At the transition-state theory on HSE06-D3(BJ)//r²SCAN+rVV10 level, the reaction MoCl5 → MoCl4* + Cl* at a full inhibitor layer of acetic acid (bound by AcOH + OH* → C2H3O2* + H2O; 4.5 per nm²) on hydroxylated monoclinic ZrO2(-111), with 4.5 bridging OH per nm² (1.33 nm² cell, gas at 10 Pa) (remark: not checked against measurements; a higher saddle may lie on the way; a surface atom is drawn up, over an unknown barrier; an unconfirmed saddle; other bonds change too; the product can fall back, so it assumes a further step that takes 1 s; with estimated vibrations) shows a log10 of the site-normalised net rate (s⁻¹) at 250 °C, parallel reactions not considered of -4.0, a log10 of the site-normalised net rate (s⁻¹) at 400 °C, parallel reactions not considered of -3.6 and a log10 of the site-normalised net rate (s⁻¹) at 550 °C, parallel reactions not considered of -3.3.

At the transition-state theory on optB88-vdW//r²SCAN+rVV10 level, the reaction O-H* + Ru(cymene)(chd) → O-Ru(chd)(cymene·H)* (Ru(cymene)(chd) = (1,3-cyclohexadiene)(p-cymene)ruthenium) on amorphous Al2O3 surface bearing 7.2 OH groups per nm² (A = 1.11 nm², P = 10 Pa) (remark: r2SCAN+rVV10 missed its lab check on sticking probabilities; a lower path may exist; an approximate top, which may be no true saddle; crowded by its periodic images; includes a surface proton's move; one patch of a glass that a learned potential made; the product can fall back, so it assumes a further step that takes 1 s; the slab has a lower form) shows a log10 of the site-normalised net rate (s⁻¹) at 150 °C, parallel reactions not considered of -14.2, a log10 of the site-normalised net rate (s⁻¹) at 250 °C, parallel reactions not considered of -13.0, a log10 of the site-normalised net rate (s⁻¹) at 350 °C, parallel reactions not considered of -13.4 and a log10 of the site-normalised net rate (s⁻¹) at 450 °C, parallel reactions not considered of -13.8.